First-principles data

1. m-hafnia, substitutional Au impurity at the Hf site, total magnetic moment 1 μB for q = +2 and 0 μB for q = +1: HISS (remark: the host also self-traps holes; such barriers missed their lab check, and real ones can be far lower) classical hole trapping barrier from configuration-coordinate potential energy curves, defect charge +1 before capture 0.06 eV, non-radiative hole-capture barrier by Marcus theory, starting from charge state +1 0.06 eV